## Hf2Nb2Zn [I4/mmm]
PET-OMat-S (machine-learned potential) results
ΔH$_{f}$: -0.11 eV per atom

## Y$_{3}$MgO [Pm$\bar{3}$m]
PBEsol results
ΔH$_{f}$: -1.29 eV per atom

## NiRh$_{2}$Zr [P4/mmm]
RPA@r2SCAN results
ΔH$_{f}$: -0.62 eV per atom

## Ag$_{2}$MgSiSe$_{4}$ [I$\bar{4}$]
PBEsol results
ΔH$_{f}$: -0.48 eV per atom

## SnAgCu [P4/nmm]
PET-OMat-S (machine-learned potential) results
ΔH$_{f}$: 0.11 eV per atom

## Ca2PtIn [P4/mmm]
PET-MAD-S 1.6 (machine-learned potential) results
ΔH$_{f}$: -0.75 eV per atom

## CdCaBaTe₃ [No. 63]
LDA results
remark: doubtful: it includes the strain energy of another functional's geometry
ΔH$_{f}$: -1.26 eV per atom

## SrIrCoB2 [I-4m2]
r2SCAN results
ΔH$_{f}$: -0.47 eV per atom